Calculated properties

interstitial H in amorphous In-Ga oxide (In:Ga = 1:1) was studied in HSE06 (relaxed in HSE06) (remark: a learned potential made the glass; not checked against measurements; only 9 of 32 sites gave a value; in r2SCAN it would probably ionise first at some sites; a larger cell would probably lower r2SCAN's barrier at some sites), where its σ_sites of the minimum single-hop barrier for H moving from a metal to a hydroxyl, q = -1 equals 0.43 eV. A surface O atom (bonded to 2 Si; 1.8 Å below the surface's top heavy atom; one of 7 alike) of α-quartz SiO2(0001) with 9.7 F per nm² was studied in r2SCAN+rVV10, where its minimum O–Si bond length equals 1.60 Å and its longest O-Si bond distance equals 1.61 Å.